TlAg2CsCl4 in P2/m, No. 10 (same cell size and shape as CsK2TlCl4) was studied in r2SCAN, where its lowest zone-centre optic mode frequency (negative when imaginary) equals -34.09 1/cm, its average high-frequency dielectric constant equals 3.089 and its polarization-averaged long-wavelength refractive index equals 1.758.
Al3BP4 in P-4m2, No. 115 was studied in PBEsol, where its lowest zone-centre optic mode frequency (negative when imaginary) equals 104.7 1/cm, its directionally averaged lattice thermal conductivity κL at 300 K equals 37.14 W m-1 K-1, its basal-plane (⊥ c) lattice thermal conductivity at T = 300 K equals 39.03 W m-1 K-1, its c-axis lattice thermal conductivity at 300 K equals 33.36 W m-1 K-1 and its directionally averaged lattice thermal conductivity at 300 K without isotope scattering equals 37.32 W m-1 K-1.
ordered In0.5Ga0.5At3 in C2, No. 5 was studied in PET-MAD-S 1.6+D3(BJ) (machine-learned potential), where its lowest zone-centre optic mode frequency (negative when imaginary) equals 31.85 1/cm.
Ba2AsPS6 in R3, No. 146 (same cell size and shape as Ca2AsPS6) was studied in r2SCAN+D3(BJ), where its lowest zone-centre optic mode frequency (negative when imaginary) equals -72.96 1/cm.
Within N12, ordered BeSiP1.5As0.5 in C2, No. 5 is found to have a lowest zone-centre optic mode frequency (negative when imaginary) of 166.0 1/cm.
Al2GaB2P5 in R3m, No. 160 was studied in PBEsol, where its lowest zone-centre optic mode frequency (negative when imaginary) equals 68.61 1/cm.
VB2 in R-3m, No. 166 (same cell size and shape as CrB2) was studied in MACE-MPA-0 (machine-learned potential), where its lowest zone-centre optic mode frequency (negative when imaginary) equals 282.8 1/cm.
ordered Hg0.5Cd0.5Se0.75Te0.25 in Pm, No. 6 (-1.5% (100) biaxial strain) was studied in Stillinger-Weber (force field), where its lowest zone-centre optic mode frequency (negative when imaginary) equals 51.09 1/cm.
V2Mo3 in R-3m was studied in r2SCAN, where its lowest zone-centre optic mode frequency (negative when imaginary) equals 211.6 1/cm.
Within SevenNet-0 (machine-learned potential), La2SrS2H4 in I4/mmm, No. 139 (same cell size and shape as SrAc2S2H4) is found to have a lowest zone-centre optic mode frequency (negative when imaginary) of 45.85 1/cm.
Within HSE06, MoV3C4 in Pmm2 is found to have a lowest zone-centre optic mode frequency (negative when imaginary) of 130.2 1/cm.
Within PBEsol, LaTlO3 in P63/mmc is found to have a lowest zone-centre optic mode frequency (negative when imaginary) of -71.36 1/cm, an average high-frequency dielectric constant of 5.449, a polarization-averaged long-wavelength refractive index of 2.334 and an optical anisotropy Δn (ne − no) of -0.011.
SrCu2Al9 in P6/mmm was studied in HSE06, where its lowest zone-centre optic mode frequency (negative when imaginary) equals -76.10 1/cm.
GaZn2PN4 in I-4, No. 82 (+3% (001) biaxial strain, out-of-plane dimension fixed) was studied in PBEsol, where its lowest zone-centre optic mode frequency (negative when imaginary) equals 161.3 1/cm.
Within PBEsol, AlInGa2S4Se2 in P1 is found to have a lowest zone-centre optic mode frequency (negative when imaginary) of 36.78 1/cm.
Within r2SCAN, Ga4AlN2As3 in R3m (-0.5% biaxial strain in the (0001) plane) is found to have a lowest zone-centre optic mode frequency (negative when imaginary) of 49.76 1/cm.
Within r2SCAN, OsSc2Zn3 in P4/mmm, No. 123 is found to have a lowest zone-centre optic mode frequency (negative when imaginary) of 79.23 1/cm.
Within PBEsol, In3Ir2Zr3 in P-62m, No. 189 is found to have a lowest zone-centre optic mode frequency (negative when imaginary) of 78.20 1/cm, an ab-plane electron-phonon resistivity at 300 K of 62.44 μΩ cm, a phonon resistivity ρph parallel to c at T = 300 K of 15.09 μΩ cm, a λep of 0.268 and an average distance an electron travels between collisions at 300 K of 8.254 nm.
Ga2AlB2As5 in R3m was studied in PET-OMat-S (machine-learned potential), where its lowest zone-centre optic mode frequency (negative when imaginary) equals 48.08 1/cm.
Within r2SCAN, AlLaSi2 in P-3m1, No. 164 (remark: doubtful) is found to have a lowest zone-centre optic mode frequency (negative when imaginary) of 82.23 1/cm.
Within HSE06, PbMn in P2_13, No. 198 is found to have a lowest zone-centre optic mode frequency (negative when imaginary) of 23.33 1/cm.
Within PBEsol, Al2GaN3 in P4/nmm, No. 129 is found to have a lowest zone-centre optic mode frequency (negative when imaginary) of 148.8 1/cm, a directionally averaged lattice thermal conductivity κL at 300 K of 19.84 W m-1 K-1, a basal-plane (⊥ c) lattice thermal conductivity at T = 300 K of 22.70 W m-1 K-1, a c-axis lattice thermal conductivity at 300 K of 14.10 W m-1 K-1 and a directionally averaged lattice thermal conductivity at 300 K without isotope scattering of 19.93 W m-1 K-1.
SnGeS3 in R-3, No. 148 was studied in LDA, where its lowest zone-centre optic mode frequency (negative when imaginary) equals 63.42 1/cm.
Within LDA, SrCu2 in P6/mmm is found to have a lowest zone-centre optic mode frequency (negative when imaginary) of 126.7 1/cm.